According to evGW0@PBEsol, ClF2Na (#194) has a calculated electronic band gap of 7.20 eV.
At the DFT-LDA level, AlCu (#38) shows a calculated electronic band gap of 0.00 eV. In the lab, AlCu (C2/m) shows a band gap of 0 eV (metallic, no gap).